Al on In's site with added H near the interface of amorphous Al2O3 on bixbyite In2O3(001), 1.1 Å into the bixbyite In2O3 from interface 1 by hybrid DFT (HSE06) (remark: one site in one model; shallow levels aren't counted) => thermodynamically stable charge state for all Fermi levels in the gap of bixbyite In₂O₃ 1 e